| Formula | Functional | Interface energy E_int [J m⁻²] |
|---|---|---|
| TiZn3 contact on GaN(000-1) | r²SCAN | 0.36 |
| NbAu2 on β-Ga2O3(100) | r²SCAN | 0.48 |